Compound  Symmetry  Method  Density of states within about 0.4 eV of the Fermi energy [states/eV per atom]
Re1 Ru1  P3m1, No. 156  WC  0.754